Formula  Symmetry  Functional  Remark  Largest local moment [μB]  Magnetisation μ0M [T]  Ferromagnetic stabilization energy relative to the lowest competing magnetic order [meV per magnetic atom]
Nd₃Ni₂O₁₄Sb₃  C2  r2SCAN+U  4f moments left out  1.73  0.00  -1
CuMgO₄Pt  P2/m  r2SCAN+rVV10  -  0.61  0.00  -7.6